Calculated properties

At the DFT-PBEsol level, SrWSe4 (I41/a) shows a formation energy of -0.69 eV/atom. At the HSE06@PBE level, hexagonal La₂O₃ (biaxially strained by +2.4% in the (0001) plane, cell otherwise fixed) shows a calculated band gap of 5.56 eV. In experiments on unstrained La2O3 (P-3m1), the band gap is 6.0 eV (indirect, approximate).